DFT results

| Formula | Symmetry | Method | Crystallographic density D$_{x}$ [g cm⁻³] | Mean NN distance [Å] | Cell parameter a [Å] | Unit-cell parameter c [Å] | d$_{min}$(Sn–any atom) [Å] |
|---|---|---|---|---|---|---|---|
| SnV | I4/mmm | r2SCAN meta-GGA | 7.410 | 2.686 | 3.194 | 14.91 | 2.837 |